DFT results

Formula & Symmetry & System & Theory & Remark & Result \\
\hline
CaAuSb & P6_3mc & - & PET-MAD-S 1.6 (machine-learned potential) & - & elastic constant C44 28.17 GPa; Poisson's ratio (Hill) 0.261; speed of sound (longitudinal, polycrystalline) 3.297 km s⁻¹; S-wave velocity of the polycrystalline material 1.876 km s⁻¹; Debye temperature Θ_D from the average sound velocity 211.6 K \\
TiTa2Mo6 & P-31m & (11-20) surface, 7.7 Å film & BEEF-vdW & doubtful: it includes the strain energy of another functional's geometry & E_surf 3.0 J/m^2 \\